A surface Cu atom (bonded to 9 Cu, and to C of the adsorbate; 0.2 Å above the adsorbate-free surface's top heavy atom; one of 2 alike) beside intact adsorbed MgCp2 on bare Cu(111) (coverage 1.14 per nm²) was studied in r²SCAN+rVV10 (remark: partly dissociated, with a bond stretched by over 18%; at best metastable, as a reacted form is lower), where its minimum bond distance r_min(Cu–Cu) equals 2.52 angstrom, its Cu-Cu bond length (max) equals 2.62 angstrom and its Cu–C bond length to the adsorbate equals 2.28 angstrom.